We ran HSE06 on Ba on Hf's site next to interstitial Cu in monoclinic HfO2 (space group P21/c) (charge +1, spin 1, about C1 symmetry, nucleus: Cu with 4 O at 1.90 to 1.93 Å and 2 Hf at 2.55 to 2.56 Å, part of the defect and with the most spin) (remark: transition-metal guests' couplings missed their lab check; much of the isotropic part may be the PAW potential's error; the orbital term is left out, and may be large) and found that its ⁶³Cu isotropic hyperfine constant is -189 MHz.